Calculated properties

Formula & Symmetry & Functional & Volume at 300 K with vibrations by r2SCAN [Å³ per atom] \\
\hline
antiperovskite Lu3AlC & Pm-3m & r²SCAN, at 300 K with vibrations & 21.16 \\
CuSn$_{2}$As$_{3}$ (copper tin arsenide) & Cc & r²SCAN, at 300 K with vibrations & 25.76 \\